DFT results

| crystal | symmetry | case | theory | remark | electron work function [eV] |
|---|---|---|---|---|---|
| monoclinic PdAg4Sn (1 0 0) surface | #12 | 8.6 Å slab | r²SCAN+SOC | doubtful | 4.2 |
| WInO4 | Cmmm | (010) surface, 10.5 Å film | r²SCAN+rVV10 | - | 4.3 |
| trigonal CoCuSn2 (10-10) surface | #164 | 10.3 Å slab | r2SCAN meta-GGA | - | 4.4 |
| CaMg2Cu4 | - | film, in (100) orientation,, ca. 13 Å thick, in the ordered crystal's own setting | HSE06 hybrid DFT | - | 3.9 |
| tetragonal BaCaZn (1 1 0) surface | #129 | 5.4 Å slab | BEEF-vdW | - | 2.7 |
| monoclinic NiAu5In4 (0 1 0) surface | #12 | 8.0 Å slab | DFT (PBEsol) | - | 4.4 |
| hexagonal YAuIn (10-10) surface | #189 | 19.8 Å slab | HSE06 hybrid DFT | - | 3.5 |
| Ir4CoAl5 | P4/mmm | (101) surface, 11.6 Å film | BEEF-vdW | - | 4.4 |
| tetragonal LaPdSi (1 1 0) surface | #109 | 12.0 Å slab | DFT (PBEsol) | - | 3.6 |
| tetragonal TiAgCuAl (1 1 0) surface | #99 | 6.0 Å slab | DFT (PBEsol) | - | 4.3 |
| Au3Ag2In | Pmmn | (100) surface, 4.8 Å film | r2SCAN meta-GGA | - | 4.6 |
| tetragonal RuNbO4 (1 1 0) surface | #109 | 9.6 Å slab | r2SCAN meta-GGA | doubtful | 6.3 |
| AgIn2Sn2 | I4mm | (110) surface, 11.5 Å film | HISS | - | 4.1 |
| tetragonal Sc5PdGa4 (1 1 0) surface | #123 | 9.4 Å slab | HSE06 hybrid DFT | - | 3.8 |
| NaPoSe2 | I41/amd | (101) surface, 10.7 Å film | AM05 | - | 3.7 |
| orthorhombic Pd2Ge3 (0 0 1) surface | #62 | 9.5 Å slab | r2SCAN meta-GGA | - | 4.6 |
| trigonal Mg3Ag2Ga4Al2 (0001) surface | #164 | 12.2 Å slab | HSE06 hybrid DFT | - | 4.1 |
| cubic Pd2ZnIn (1 1 0) surface | #225 | 4.4 Å slab | DFT-LDA | - | 4.7 |
| RuNi2Al3 | P4/mmm | (101) surface, 5.6 Å film | HSE06 hybrid DFT | - | 4.5 |
| orthorhombic ZrPtPd2 (0 0 1) surface | #63 | 6.9 Å slab | SOGGA | - | 4.9 |
| Hf5Fe4Pd | P4/mmm | (110) surface, 8.7 Å film | SG4 | - | 4.2 |
| SrAu2Al2 | I4/mmm | (100) surface, 8.6 Å film | r2SCAN meta-GGA | - | 3.7 |
| monoclinic Au5Sn2Sb2 (0 1 0) surface | #12 | 6.7 Å slab | HSE06 hybrid DFT | doubtful: the cells may differ in a second way, such as a distortion that only some of them made, so their differences needn't come from the stated change | 4.4 |
| CaScTaIr2 | - | film, in (100) orientation,, thickness ≈ 9 Å | r2SCAN meta-GGA | - | 3.5 |
| tetragonal Ru2CoNi2Al5 (1 1 0) surface | #99 | 8.3 Å slab | r2SCAN meta-GGA | - | 4.9 |
| trigonal NiCu2 (10-11) surface | #164 | 10.2 Å slab | HSE06 hybrid DFT | - | 4.7 |
| orthorhombic TiV2Si6 (0 0 1) surface | #21 | 6.4 Å slab | r2SCAN meta-GGA | - | 4.1 |
| LaY2Ni4Zn2 | C2/m | (010) surface, 6.2 Å film | DFT (PBEsol) | - | 3.5 |
| Cu2Sn3 | - | film, in (0001) orientation,, ~13 Å thick, outermost Sn replaced by In | DFT-LDA | - | 4.2 |
| tetragonal Hf2CN (1 0 1) surface | #141 | 8.1 Å slab | rMS-RPBEl | - | 2.1 |
| monoclinic Pt3Sn4 (0 0 1) surface | #12 | 10.8 Å slab | r²SCAN+SOC | - | 4.6 |
| rhombohedral nickel monotelluride (11-20) surface | #160 | 20.7 Å slab | HSE06 hybrid DFT | - | 4.8 |